Computed values

At the transition-state theory on r2SCAN+rVV10 level, the reaction Si-H + NH3 → Si-NH2 + H2 of one molecule with one Si-H bond in silicon (amorphous, hydrogenated, 10 at.% H, cell formula H₁₂Si₁₀₈) (for a typical Si–H bond of 1.5 Å, d(Si–H) = 1.50 Å and d(Si–Si) = 2.35, 2.36, 2.36 Å at the attacked Si, departing H coordinated to 1 Si) (remark: not checked against measurements; a learned potential made the glass; some cells of the glass have a lower form; may be several orders of magnitude too high; the highest of 2 saddles; no tunnelling or back reaction) shows a decadic logarithm of the rate in s⁻¹, normalised per bond, with the dissolved molecules in equilibrium with 1 bar of gas at 25 °C of -20.6.